{"formula": "Au₄HfSc", "sg": "P4/mmm", "xc": "hybrid DFT (HSE06)", "electronic density of states near the Fermi level (within about 0.2 eV) [states/eV per atom]": 0.174}